We ran HSE06 hybrid DFT on Mg on the Ti site in anatase (TiO2) (M_tot = 1 μ_B at q = +1, M_tot = 0 μ_B at q = 0) (remark: the same atoms are lower as another defect; from an extrapolated curve; such values missed their lab check) and found that its Franck–Condon relaxation energy in charge state +1 after a vertical transition from charge state 0 is 1.26 eV and its Huang-Rhys parameter for charge state +1, from the relaxed geometry of charge state 0 is 29.
We ran LAK with a full core hole on r2SCAN geometries on an O atom (neighbours Zn at 1.93 Å (which has 5 O), Zn at 1.97 Å (4 O), Zn at 1.98 Å (4 O), Zn at 1.98 Å (4 O)) in In-Zn-O in the amorphous phase (In:Zn at. ratio 1:2) (defect-free, melt-quenched sample 3, broadened by 1 eV, energy scale aligned to the experimental peak of ZnO) (remark: such values missed their lab check; a learned potential made the glass) and found that its 5th peak energy in O K-XANES (of 5 peaks) is 544.3 eV.
When the gas-phase dissociative ionization e⁻ + TeCl(NMe2) → TeCl + NMe2⁺ (rearranged) + 2 e⁻ is calculated with ωB97M-V//ωB97X-D3(BJ) (remark: not checked against measurements), the thermochemical onset at 0 K is 7.68 eV.
When the band of the O-H stretch of hydrogen-bonded OH bonded to Si (one mode per cell) at the reacting site after the step O-Ru(C5H5)* + H2O + H2O → O-Ru(OH)* + CpH + H2O (earlier: RuCp2 binds at O-H and loses Cp as CpH) on α-cristobalite SiO2(101) with 4.9 single silanols per nm² (1.6 nm² cell) is calculated with DFT (PBEsol) (remark: the product may have lower forms), the mean bond distance of the stretching bonds is 1.015 angstrom.
When a 5-atom Nb cluster on Al(111) (lowest heaped or upright form) is calculated with r2SCAN+rVV10, the shortest intracluster Nb–Nb distance is 2.43 angstrom, the nearest-neighbour distance to surface Al is 2.54 angstrom, the total Hirshfeld spin moment of the cluster is 0.0 μ_B and the adhesion energy of the cluster to the support, without cluster relaxation energy (positive = attractive) is 10.64 eV.
When a surface Pt atom (bonded to 9 Pt, and to Ti of the adsorbate; 0.2 Å above the adsorbate-free surface's top heavy atom; one of 2 alike) beside the adsorbed product of the step TiCl3* → TiCl2* + Cl* (earlier: TiCl4 dissociates at its bond to Cl) on clean Pt(111) surface (coverage 0.94 × 10¹⁴ cm⁻²) is calculated with r2SCAN ΔSCF on r2SCAN+rVV10 geometries (remark: its lab check passed, but had no case like this; the program warned about the relaxation's electronic state; the product may have lower forms), the Pt 4f7/2 binding energy (referenced to the Fermi level, calibrated to one measured line) is 71.50 eV, the ΔEB(Pt 4f7/2) relative to the substrate line is 0.44 eV, the initial-state component of the Pt 4f7/2 binding energy shift with respect to the substrate line is 0.04 eV and the Pt 4f7/2 XPS shift due to final-state effects, measured from the substrate's own peak is 0.40 eV.
We ran PBEsol on HSE06 geometries on a pair made of Sr on the Hf site and W on the Hf site in HfZrO4 [Pc, no. 7] (polar orthorhombic phase, Hf and Zr in alternate (001) planes, charge -2, spin 1, about C1 symmetry, nucleus: Zr with 7 O at 2.04 to 2.25 Å, 3.43 Å from the atom with the most spin) (remark: hardly checked against measurements for such a metal; the isotropic part is numerically unsure by about 3 MHz; the isotropic part lacks core polarization) and found that its a_iso(⁹¹Zr) is -6.71 MHz.
When the band of the symmetric Mo-O stretch of O bonded to In and Mo (one mode per cell) at the reacting site after the step MoO2Cl2 → MoO2Cl* + Cl* on InP(110), clean surface (in-plane cell area of 1.5 nm²) is calculated with r2SCAN+rVV10 (remark: the product may have lower forms), the harmonic frequency is 909 cm⁻¹.
When SiH3Cl adsorbed at 9.6 CO nm⁻² precoverage on the Si-terminated tetragonal WSi2(112) surface (in-plane cell area 1.24 nm²) is calculated with RPBE//rev-vdW-DF2 (remark: the same calculation in rev-vdW-DF2 missed its lab check on clean surfaces; the surface itself rearranges; the layer rearranges into a lower form than its reference; an adsorbed state may be short-lived; the layer has a lower arrangement that the search missed; the search may have missed a lower arrangement of the layer; may include a further rebuilding of the surface; the layer is metastable), the adsorption energy E_ads (negative = bound) is 0.52 eV and the change in adsorption energy relative to the clean surface (positive = weaker binding) is 0.38 eV.
We ran r2SCAN meta-GGA on an O interstitial near the HfO2/GaN(0001) interface (3.3 Å into the GaN from interface 1, the Ga face, (0001), of GaN against HfO2, bonded to 4 Ga at charge +2, bonded to 2 Ga + 1 N at charge 0) (remark: one site in one model; includes a wider rearrangement of the stack; the defect moves or rebonds away from this site; the same calculation in HSE06 missed its lab check) and found that its trap energy ET − EV for the +2/+1 transition, with respect to the GaN valence band is 0.92 eV and its trap energy ET − EV for the +1/0 transition, with respect to the GaN valence band is 0.95 eV.
When an O atom (bonded to 2 In and 1 Ga; 3.49 Å from the defect) at an O vacancy (charge +2; the missing O was bonded to 1 In and 2 Ga; nearest metals In at 1.8 Å, Ga at 2.2 Å, Ga at 2.5 Å, In at 3.2 Å and Ga at 3.5 Å) in amorphous indium gallium zinc oxide with an atomic ratio of In:Ga:Zn = 1:4:1 is calculated with r2SCAN meta-GGA (remark: not checked against measurements; a learned potential made the glass; includes a lasting rearrangement of the glass; without the cell's charged background, about 0.2 eV higher per unit of positive charge; with the core hole its sign may differ), the O 1s BE shift (initial state only) vs. mean O BE of the defect-free film is -0.24 eV and the initial-state chemical shift of the O 1s XPS binding energy from the same atom's defect-free value is -0.37 eV.
We ran r2SCAN meta-GGA on an interstitial Pd atom in zincite (ZnO) (at the lowest point of the migration energy curve) (remark: a rival form or path lies close; not checked against measurements) and found that its lowest principal value of the force dipole tensor at defect charge q = 0 (positive when it dilates the crystal) is 14.3 eV, its median of the three elastic dipole tensor eigenvalues for the defect with charge 0 (positive when the crystal tends to expand) is 17.8 eV and its elastic dipole tensor, max. principal value (q = 0, > 0 for expansion) is 20.1 eV.
When the reaction of Ru(cymene)(chd) with OH in the gas phase to form Ru(cyclo[C(CH(CH2)(CH3))CHCHC(CH3)CHCH])(chd) + H2O (chd: 1,3-cyclohexadiene, cymene: p-cymene) is calculated with ωB97M-V//ωB97X-D3(BJ) (remark: this method missed its lab check on activation energies), the activation enthalpy at 298 K relative to the separated reactants on the doublet surface is -4.0 kJ mol⁻¹.
We ran TASK on V_N near the SiO2/Al0.25Ga0.75N interface on the polar faces of Al0.25Ga0.75N (0.7 Å into the Al0.25Ga0.75N from interface 2, the N face, (000-1), of Al0.25Ga0.75N against SiO2, at a site bonded to 1 Al + 2 Ga + 1 Si) (remark: one site in one model; shallow levels aren't counted; the defect moves or rebonds away from this site; includes a wider rearrangement of the stack) and found that its thermodynamically stable charge state for EF at the Al0.25Ga0.75N valence band maximum is 3 e and its q(EF = E_CBM), Al0.25Ga0.75N is -1 e.
We ran r2SCAN-D4//ωB97X-D3(BJ) on the gas-phase dissociative ionization e⁻ + Cr(CO)5(CNMe) → Cr(CO)4(CNMe)⁺ + CO + 2 e⁻ (CNMe: methyl isocyanide) (remark: the double hybrid and the other functionals disagree; a ground state's spin is unsure) and found that its thermochemical onset at 0 K is 9.49 eV.
We ran G0W0@ωB97X-D3(BJ)//ωB97X-D3(BJ) on gaseous B(SiCl3)Cl2 (name: dichloro(trichlorosilyl)borane) (remark: not checked against measurements) and found that its binding energy of occupied level 11 counted down from the HOMO, degenerate levels counted once is 25.7 eV, its binding energy of occupied level 12 counted down from the HOMO, degenerate levels counted once is 26.5 eV and its binding energy of occupied level 13 counted down from the HOMO, degenerate levels counted once is 26.9 eV.
We ran PBEsol ΔSCF on r2SCAN+rVV10 geometries on a surface Zr atom (bonded to 6 O, and to O of the adsorbate; 1.3 Å below the adsorbate-free surface's top heavy atom) beside the adsorbed product of the step O-Hf(NEtMe)3* + H2O → O-Hf(NEtMe)2(OH)* + HNEtMe (earlier: Hf(NEtMe)4 binds at O-H and loses NEtMe as HNEtMe) on hydroxylated (-111) surface of monoclinic ZrO2 with 4.5 bridging OH groups per nm² (coverage 0.75 × 10¹⁴ cm⁻²) (remark: its lab check passed, but had no case like this; its calibration, in a metal, may not carry over; the product may have lower forms; less sure, as electrons probably drifted into a level that the hole pulls down; less sure for a transition metal in a compound) and found that its Zr 3d5/2 core-level binding energy (CLBE, from the surface's pre-adsorption vacuum level, aligned to one measured peak) is 186.05 eV.
We ran r2SCAN-D4/SMD//B3LYP-D4 on the aqueous reaction in which a water molecule, assisted by H3PO4, cleaves the Si-H bond of SiF3-H (3 additional explicit water molecules, 1 M etchant, associative mechanism) (remark: this method missed its lab check) and found that its Gibbs free energy barrier at 25 °C (largest rise from the reactants or any preceding minimum) is 59.6 kJ mol⁻¹ and its log10 of the reaction rate per bond in 1/s from the Eyring equation at 25 °C with 1 M etchant is 2.4.
When HCO* → CO* + H* on Hf/N-terminated HfN(100) is calculated with harmonic transition-state theory on r2SCAN+rVV10//rev-vdW-DF2 (remark: the same calculation in rev-vdW-DF2 missed its lab check on barriers; no saddle was found on the path), the log₁₀ of the forward rate constant kf (s⁻¹) at 200 °C is 5.6, the log₁₀ of the forward rate constant kf (s⁻¹) at 300 °C is 7.2, the log₁₀ of the forward rate constant kf (s⁻¹) at 400 °C is 8.3 and the lg(k_rev/s⁻¹) at 300 °C, site-normalised, unit coverages is 7.7.
We ran r2SCAN+rVV10 on the reaction Zr-O + H2 → Zr-H + H-O of one molecule with one Zr-O bond in vitreous Zr2Al2O7 (at one 2 Å bond picked for a low product, with the attacked Zr bonded to 6 O, and the leaving O to 3 Zr at angles of 103° and 126° to the bond, with the molecule beside it, before it reacts) (remark: a learned potential made the glass; other bonds change too) and found that its QTAIM charge of the attacked Zr center is 2.61 e, its AIM charge on the departing oxygen atom is -1.30 e, its net atomic charge of the molecule's attacking H from Bader analysis is -0.02 e and its Bader charge q(H) of the transferred atom is 0.00 e.
We ran r2SCAN on HSE06 geometries on Li on the Al site in wurtzite AlN [P63mc, no. 186] (charge 0, spin 1, about Cs symmetry, nucleus: Al with 4 N at 1.87 to 1.91 Å, 1.91 Å from the atom with the most spin) (remark: the isotropic part lacks core polarization) and found that its isotropic component of the aluminum-27 hyperfine interaction is -11.4 MHz and its ²⁷Al anisotropic hyperfine constant b (A∥ = a + 2b) is 0.56 MHz.
When the reaction AlCl3 → AlCl2* + Cl* (dissociative adsorption) on Cu(111) clean surface (A = 0.88 nm² per surface cell) is calculated with r2SCAN+rVV10 (remark: the saddle covers only part of the step), the transition-state interatomic distance of the Al–Cl bond broken in the reaction is 3.48 angstrom and the lower bound on the imaginary mode frequency at the first-order saddle point is 16 cm⁻¹.
We ran r2SCAN meta-GGA on Al_Ga near the interface of pseudomorphic Al0.25Ga0.75N on GaN(0001) (1.6 Å into the GaN from interface 2, the N face, (000-1), of GaN against Al0.25Ga0.75N, at a site bonded to 4 N, Fermi level at the VBM of GaN, against fcc Al and α-Ga) (remark: one site in one model; not checked against measurements) and found that its formation energy of the 0 charge state is -1.92 eV.
We ran r2SCAN meta-GGA on a pair made of Hf on the In site and an O self-interstitial in bixbyite In2O3 [Ia-3, no. 206] (charge -1, C1 symmetry, local vibrational mode: the highest of 5) (remark: its lab check passed, but had no case like this) and found that its harmonic vibrational frequency is 739 cm⁻¹, its vibrational wavenumber in the harmonic approximation using a cell with 80 sites and a single k point is 760 cm⁻¹, its harmonic vibrational frequency with ¹⁸O substituted for ¹⁶O at the defect O atom is 727 cm⁻¹ and its harmonic vibrational frequency with one ¹⁶O atom 2.49 Å from the defect's O replaced by ¹⁸O is 728 cm⁻¹.
We ran DD-PBE0 on HSE06 geometries on a pair made of Mg on the Al site and Mg on the Al site in theta-Al2O3 (charge 0, spin 1, on the Al site with 6 O at a mean 1.93 Å and the Al site with 6 O at a mean 1.93 Å, about Ci symmetry, nucleus: O with 2 Al at 1.82 to 1.96 Å and 1 Mg at 2.13 Å, with the most spin, mean of 2 alike) and found that its isotropic ¹⁷O hyperfine constant A_iso is -29.3 MHz, its anisotropic ¹⁷O hyperfine coupling constant b (A∥ = a + 2b) is -64.7 MHz, its ¹⁷O CQ is -15.0 MHz and its local spin population from Voronoi analysis is 0.863 electrons.
We ran rev-vdW-DF2 on As substituting for one Ru atom at a depth of 4.4 Å in Ru(10-11) and found that its perpendicular height of arsenic measured from the outermost atoms of the clean surface is -4.38 angstrom, its deviation of the arsenic atom from the regular lattice position is 0.02 angstrom, its nearest As–Ru separation is 2.66 angstrom, its Bader charge of the arsenic atom is -0.04 e and its maximum host-atom displacement is 0.05 angstrom.
When a pair made of F on the O site and Ti on the Hf site in o-HfO2 [Pca21, no. 29] (charge -1, spin 1, on the O site with 3 Hf at a mean 2.10 Å, about C1 symmetry, nucleus: F with 1 Ti at 2.20 Å, 2 Hf at 2.20 to 2.23 Å and 1 O at 2.45 Å, part of the defect, 2.2 Å from the atom with the most spin) is calculated with HSE06 hybrid DFT (remark: the electron may be partly the host's own), the local spin population from Voronoi analysis is 0.035 electrons and the site-projected net spin of p character (PAW sphere) is 0.002 electrons.
When monoclinic HfO2 (P21/c) alloyed with Y and Mo at 6.25% and 3.12% of the metal sites, respectively (cell and ions relaxed to zero stress, single Hf29Y2MoO64 SQS cell) is calculated with DFT-LDA (remark: not checked against measurements), the energy difference from the polar Pca2_1 phase, E − E(Pca2_1) is -40.9 meV per formula unit.
When an additional vanadium atom in the amorphous Si3N4 matrix (q = +4, EF = Eg/2 above the VBM, average of the lowest-energy sites of all cells) is calculated with r2SCAN meta-GGA (remark: not checked against measurements; a learned potential made the glass; charge or spin leaves the guest in some cells; the guest binds to a flaw of the glass in some cells), the heat of solution relative to bulk V is 4.68 eV and the dissolution energy with respect to a free V atom is 0.03 eV.
When [WO(OH)3(H2O)2](aq) + C3H4O4 ⇌ [WO(C3H2O4)(OH)(H2O)2](aq) + 2 H2O (ligand, in any protonation state: malonate) is calculated with PBE0-D3(BJ)/SMD//B3LYP-D4 with 12 explicit outer waters (remark: not checked against measurements, and ωB97M-V/SMD's mean absolute error on binding constants is 2.5 log units), the log K at 25 °C is 6.8.
We ran rev-vdW-DF2 on subsurface interstitial B under the Mo(100) surface (1.3 B atoms/nm², most stable site up to 2.15 Å deep) (remark: this method missed its lab check on pure metals; a host atom moved far off its site; metastable, as a structure with a displaced host atom lies lower) and found that its B absorption energy E_abs referenced to gas-phase BH3 − 3/2 H2 (negative values are exothermic) is -0.74 eV and its energy difference ΔE with respect to B at the surface adsorption site is 1.58 eV.
We ran harmonic transition-state theory on optB88-vdW//rev-vdW-DF2 on the surface reaction H2O* → OH* + H* over IrSi(011), Si-terminated, axes b < a < c, with a preadsorbed Si density of 15.3 per nm² (in-plane cell area 1.57 nm²) (remark: the same calculation in rev-vdW-DF2 missed its lab check on clean surfaces' barriers; the surface itself rearranges; the layer is metastable) and found that its log₁₀ of the forward rate constant kf (s⁻¹) at 200 °C is 11.1, its log₁₀ of the forward rate constant kf (s⁻¹) at 300 °C is 11.3, its log₁₀ of the forward rate constant kf (s⁻¹) at 400 °C is 11.5 and its lg(k_rev/s⁻¹) at 300 °C, site-normalised, unit coverages is -6.1.